DFT results

At the r2SCAN+rVV10 level, Ba$_{3}$MnUS$_{6}$ [R$\bar{3}$c] (evaluated at temperature T = 600 K) shows a frequency below which phonons contribute 50% of κ$_{L}$ in 100 nm grains of 44 1/cm and a frequency below which phonons contribute 90% of κ$_{L}$ in 100 nm grains of 151 1/cm.
At the r2SCAN+rVV10 level, Al$_{2}$SnSe$_{4}$ [Cccm] (remark: has imaginary modes; without LO-TO splitting) shows a highest optical phonon frequency at Γ of 428 1/cm.
At the HSE06 + spin-orbit coupling level, electrons in CsLuCdTe$_{3}$ [Cmcm] shows a maximum power factor per unit relaxation time (PF/τ) at 300 K of 7.6 ×10¹⁰ W/(m K² s), a maximum power factor per unit relaxation time (PF/τ) at 600 K of 17 ×10¹⁰ W/(m K² s) and a maximum power factor per unit relaxation time (PF/τ) at 900 K of 27 ×10¹⁰ W/(m K² s).
According to DFT (r2SCAN), Sc$_{3}$IrC$_{4}$ [C2/m] has a d$_{NN}$(C–C) of 1.44 Å, a distance between the nearest iridium and carbon atoms of 2.17 Å and a distance between the nearest scandium and carbon atoms of 2.33 Å.